First-principles data

RuRh$_3$ [#221], neutral ruthenium vacancy, 32 atoms/cell by MS-PBEl -> density of states within about 0.4 eV of the Fermi level 1.117 states/eV per atom
NbVC [#12], neutral vanadium-on-niobium antisite, 36 atoms/cell by r2SCAN meta-GGA -> mean outward shift of the defect site's first shell of neighbours -0.042 Å, largest shift of a host atom 0.055 Å
MgHgS$_2$, film with its surfaces parallel to the (010) planes, slab thickness of about 9 Å, indexed in the ordered cell, Hg atoms nearest the surface replaced with Zn by DFT-LDA -> calculated smallest direct gap 1.923 eV
InHBr [#12], (010) surface, 13.1 Å thin film by TM -> electron affinity 3.20 eV